Calculated properties

Task: estimate the Meep, on r2SCAN result for TiRe4N3 in P63/mmc.
Answer: wire-grid extinction ratio (ER) at λ = 365 nm 44.6 dB and WGP transmittance at 365 nm 61 %

Task: estimate the Meep, on PBEsol result for W3Re2C2N in P-6m2 (gap: HSE06, wavelength: 365, period: 100, width: 30, height: 150).
Answer: wire-grid extinction ratio (ER) at λ = 365 nm 54.3 dB and WGP transmittance at 365 nm 57 %